First-principles data

compound  symmetry  system  theory  remark  result
loss of one H atom from adsorbed NiHCl to the Ni(111) surface, leaving NiCl* and H*  -  -  RPBE//rev-vdW-DF2  -  forward activation barrier from the adsorbed reactant 0.24 eV
F on O's site in a stack of orthorhombic Hf0.5Zr0.5O2 between W(001) electrodes with 6.0 more O per nm²  -  8.9 Å from the electrode's outer plane at interface 2, in the orthorhombic Hf0.5Zr0.5O2, at a site bonded to 2 Hf + 1 Zr, 7.5×10¹³ per cm²  LAK  one site in one model  stable charge state for E_F at the electrode Fermi level 1 e; number of electrons the electrode gains from the defect, from Bader analysis 0.40; Bader charge on F -0.83 e
antipolar o-Hf0.5Zr0.5O2 (Pbca) with uncompensated V_O on 1.56% of O sites  -  zero stress, one Hf16Zr16O63 special quasirandom structure (SQS)  r2SCAN+rVV10  -  cell volume divided by the number of cation sites 33.20 Å3
InGaZnO4 (amorphous, low density, 4.75 g/cm³)  -  Ga atom (bonded to 4 O; 2.04 Å from the defect) at an O vacancy (charge +2; the missing O was bonded to 2 In and 1 Ga; nearest metals Ga at 2.0 Å, In at 2.4 Å, Zn at 2.8 Å, Ga at 2.8 Å and In at 2.8 Å)  DFT (r2SCAN)  such values missed their lab check; a learned potential made the glass; includes a lasting rearrangement of the glass  ⁷¹Ga quadrupolar coupling constant C_Q -10.1 MHz; electric-field-gradient (EFG) asymmetry η 0.83
Cu (copper)  Fm-3m  substitutional Al-Mn pair (both on Cu sites), 108 atoms in the defect-free supercell  RPBE on rescaled r2SCAN geometries  the same calculation in r2SCAN missed its lab check on indium's pairs in Cu and Ag  binding energy E_b in the most energetically favorable arrangement identified (positive values indicate attraction) 0.021 eV
TiP2 (titanium diphosphide)  Pnma  crystal structure from r2SCAN, cell edges b, a, c in order of increasing length  LAK  -  product of bulk resistivity and electron mean free path for current along a, with constant mean free path 35.3 ×10⁻¹⁶ Ω m²; ρ₀λ product along b (constant mean free path approximation) 32.9 ×10⁻¹⁶ Ω m²; product of bulk resistivity and electron mean free path for current along c, with constant mean free path 74.4 ×10⁻¹⁶ Ω m²; resistivity-mean free path product ρλ in the constant-λ approximation (from the orientationally averaged conductivity) 41.6 ×10⁻¹⁶ Ω m²
HCOOH(ads) → HCOO(ads) + H(ads) on Rh(111) at a CO precoverage of 9.9 nm⁻²  -  supercell area of 1.01 nm²  harmonic transition-state theory on RPBE//rev-vdW-DF2  the barrier may be too high, as the path starts above the reactants' lowest state; any barrier to entering the layer is left out  log10 of the reactive sticking coefficient at 300 °C, neglecting site blocking by the layer -15.4
gaseous InH2(SMe)  -  name: dihydrido(methanethiolato)indium  ωB97X-D3(BJ)  -  In partial atomic charge (Hirshfeld) 0.46 e; partial charge (Hirshfeld) per terminal H on the central In -0.13 e; Hirshfeld charge on the methanethiolato ligand -0.20 e
amorphous Al2O3 with 7.2 OH per nm²  -  F atom (bonded to C; one of 6 alike) of intact adsorbed hexafluoroacetylacetone (enol), coverage 0.90 per nm²  PBEsol ΔSCF on r2SCAN+rVV10 geometries  its lab check passed, but had no case like this; one small patch, and a learned potential made the glass; the surface is metastable, as it has a lower form  F 1s binding energy (referenced to the vacuum level of the adsorbate-free surface, calibrated to one measured line) 693.56 eV
gaseous Sn(SiH3)3⁻  -  singlet, anion of: tris(silyl)tin  ωB97X-D3(BJ)  -  tin–silicon distance (centre to ligand) 2.578 Å; bond angle ∠(Si–Sn–Si) 88 deg
lone Mo adatom on the Zn-alloyed Ru(0001) surface, with Zn in 25% of top-layer sites  -  -  r2SCAN+rVV10  this method missed its lab check on metal adatoms; the slab's magnetism may be an artefact; the added element's arrangement is assumed  energy of adsorption from the free atom (negative for stable adsorption) -5.066 eV
two-atom system of uncharged O and Kr in free space  -  lowest electronic state found, classical scattering, repulsive part of the potential, vs. center-of-mass energy  scalar-relativistic LDA  not checked against measurements  momentum-transfer cross section at 100 eV 2.57 Å²; momentum-transfer cross section at 300 eV 1.56 Å²; momentum-transfer cross section at 1000 eV 0.738 Å²; momentum-transfer cross section at 3000 eV 0.328 Å²